First-principles data

glassy Hf0.77Al0.15Zr0.08O1.35N0.38 | r²SCAN+rVV10 (remark: a learned potential made the glass) | minimum thermal conductivity at 300 K (Cahill-Pohl model) 0.98 W/m-K | glass-limit thermal conductivity from Cahill's formula for T ≫ ΘD 1.1 W/m-K | longitudinal sound velocity 5.20 km/s | transverse sound velocity vt 2.70 km/s
glassy HfO2–Y2O3–Nb2O5 (75 mol% HfO2, 21.2 mol% Y2O3, 3.8 mol% Nb2O5) | r²SCAN+rVV10 (remark: a learned potential made the glass) | minimum thermal conductivity at 300 K (Cahill-Pohl model) 0.91 W/m-K | glass-limit thermal conductivity from Cahill's formula for T ≫ ΘD 1.0 W/m-K | longitudinal sound velocity 4.89 km/s | transverse sound velocity vt 2.54 km/s